GAM gives WVSi3C5 in P3m1 (remark: doubtful: it includes the strain energy of another functional's geometry) an enthalpy of formation of 0.45 eV/atom.
HSE06 gives vacancy-ordered double perovskite cesium tellurium bromide in Fm-3m (under uniaxial strain of -0.75% in the [001] direction) a calculated direct band gap of 3.024 eV.
MACE-MPA-0 (machine-learned potential) predicts that KTaSe2 in P63/mmc (remark: without LO-TO splitting) has a top zone-centre optical mode of 240 cm⁻¹.
r2SCAN predicts that cubic TaRhCo4 in F-43m has a net magnetic moment μ of 1.20 μB per atom.
PBEsol gives rhombohedral Zr3MoC4 in R-3m a minimum optical phonon frequency ω_min at the Γ point (imaginary modes negative) of 105.8 cm⁻¹.
LDA gives Ti5Fe3 in Cmmm an enthalpy of formation of -0.32 eV/atom.
HSE06 predicts that trigonal Pt2NiCoAl6 in P3m1 has an electronic density of states near the Fermi level (within about 0.2 eV) of 0.265 states/eV per atom.
PET-OMat-S (machine-learned potential) predicts that PtAl4Si in P4/mmm has an enthalpy of formation of -0.48 eV/atom.
SevenNet-0 (machine-learned potential) predicts that rhombohedral LaY3Zn3Ga in R-3m (ordered R-3m structure with 25% unlike-atom pairs) has an average volume per atom of 23.9 Å3/atom.
PET-OMat-S (machine-learned potential) gives rhombohedral Mg2Ni3As in R-3m (remark: without LO-TO splitting) a top zone-centre optical mode of 344 cm⁻¹.
SevenNet-0 (machine-learned potential) gives In5N3As2 in C2 an average volume per atom of 20.5 Å3/atom.
r2SCAN+D3(BJ) gives monoclinic C7H3IN4 in P21 (under an applied pressure of 3 GPa) (remark: doubtful) a reciprocal of the direction-averaged inverse hole effective mass of 1.401 m_e.